Q: What does rev-vdW-DF2 give for a two-dimensional structure of SnCuO2 in #99 (thickness 1 layer)?
A: The cleavage energy E_cl is 0.25 J m-2.

Task: estimate the PBE+D3(BJ) result for selenium-site bromine (site 2 of 2) in WSSe in #187 (substitution level 1/16) (remark: doubtful: the cell isn't fully relaxed).
Answer: substitution energy 1.31 eV